Calculated properties

- clean RuAl(110) surface, surface Ru atom (bonded to 6 Al and 4 Ru, and to Si of the adsorbate; level with the adsorbate-free surface's top heavy atom) beside reacted SiI4 (split into ISi (on Ru) and 3 × I (on Ru)), adsorbate coverage of 1.00 per nm²: PBEsol ΔSCF on r²SCAN+rVV10 geometries (remark: its lab check passed, but had no case like this; its calibration, in a metal, may not carry over; other products may be lower) Ru 3d5/2 binding energy (referenced to the Fermi level, calibrated to one measured line) 278.81 eV
- Ru(0001) with 1 ML of H in fcc sites, surface Ru atom (bonded to 2 H and 9 Ru, and to O of the adsorbate; level with the adsorbate-free surface's top heavy atom; one of 2 alike) beside reacted Co(CO)3(NO) (turned into C3HCoNO4 (with H from the slab, on H and Ru)), adsorbate coverage of 0.99 per nm²: RPBE ΔSCF on r²SCAN+rVV10 geometries (remark: its lab check passed, but had no case like this; other products may be lower) Ru 3d5/2 binding energy (referenced to the Fermi level, calibrated to one measured line) 279.95 eV, Ru 3d5/2 relative binding energy (substrate line set to zero) -0.04 eV
- OH-terminated α-cristobalite SiO<sub>2</sub>(101) bearing 4.9 single Si–OH groups per square nanometer, Ru atom (in C7H9Ru; bonded to 5 C, and to 2 O of the surface) of the adsorbed product of the step O-H* + Ru(EtCp)(dmpd) → O-Ru(EtCp)* + Hdmpd (dmpd = 2,4-dimethylpentadienyl), adsorbate coverage of 0.61 per nm²: r²SCAN ΔSCF on r²SCAN+rVV10 geometries (remark: its lab check passed, but had no case like this; its calibration, in a metal, may not carry over; the product may have lower forms; less sure for a transition metal in a compound) Ru 3d5/2 core ionization energy (relative to the vacuum level of the surface with no adsorbate, calibrated using one experimental peak) 286.21 eV
- 0.5 ML O(3-fold hollow)/Mo(110)-(2×1), Ru atom (bonded to 8 C) of intact adsorbed RuCpEt(CO)2, adsorbate coverage of 0.89 per nm²: RPBE ΔSCF on r²SCAN+rVV10 geometries (remark: its lab check passed, but had no case like this; its calibration, in a metal, may not carry over; less sure for a transition metal in a compound) Ru 3d5/2 binding energy (referenced to the Fermi level, calibrated to one measured line) 280.55 eV